Simulation summary

At the GGA-PBEsol level, a neutral aluminum vacancy in ordered Nb₃Al₀.₅Ga₀.₅ (space group No. 200) (32-atom cell) shows an electronic density of states near the Fermi level (within about 0.4 eV) of 1.277 states/eV per atom.

According to GGA-PBEsol, tellurium-site sulfur in Pd₃Te₄ (space group No. 227) (12.5% S) has an electronic density of states near the Fermi level (within about 0.4 eV) of 0.555 states/eV per atom.

At the TASK level, a neutral N interstitial in Mg3Y3PdCuGa (space group P3) (27-atom cell) shows an electronic density of states near the Fermi level (within about 0.4 eV) of 0.574 states/eV per atom.

According to r²SCAN, ZrSiP₂ (space group No. 6) has an electronic density of states near the Fermi level (within about 0.4 eV) of 0.081 states/eV per atom.

At the r²SCAN level, a neutral palladium vacancy in Ti₂PdSi₂ (space group No. 127) (30-atom cell) shows an electronic density of states near the Fermi level (within about 0.4 eV) of 0.599 states/eV per atom.

According to v2-sregTM, Ir3RuO8 (space group R-3) (remark: doubtful: the average over energy may be far from the value at the Fermi level itself, and can even change the other way) has an electronic density of states near the Fermi level (within about 0.4 eV) of 0.614 states/eV per atom.

According to GGA-PBEsol, a neutral copper vacancy in SrCuAs (space group No. 109) (54-atom cell) has an electronic density of states near the Fermi level (within about 0.4 eV) of 0.274 states/eV per atom.

According to optB88-vdW, MoRu₅Co (space group No. 156) has an electronic density of states near the Fermi level (within about 0.4 eV) of 0.995 states/eV per atom, a degree of spin polarisation around E_F of -1.67 % and a highest spin moment of any atom of 1.104 Bohr magnetons.